When TaNb2Mo3 [P4/mmm] is calculated with vdW-DF3-opt2, the volume is 16.5 Å³/atom. We ran HSE06 on ordered Ta2Mo0.5W0.5 [Cmmm, orthorhombic] and found that its formation energy is -0.06 eV/atom.